Calculated properties

non-crystalline InGaZnO₄, O atom (neighbours Ga at 1.90 Å (which has 5 O), Zn at 2.01 Å (5 O), In at 2.12 Å (6 O), Zn at 2.44 Å (4 O), In at 2.64 Å (6 O); 2.62 Å from the defect) at interstitial H (charge -1; as H on metal; nearest metals Zn at 1.6 Å, In at 2.1 Å, Zn at 2.8 Å, In at 3.0 Å and Ga at 3.3 Å) by HSE06 on r2SCAN geometries (remark: such values missed their lab check; a learned potential made the glass; usually not the lowest form at this charge; the sign means little, as η is near 1) → C_Q(¹⁷O) 2.98 MHz, EFG asymmetry parameter η 0.97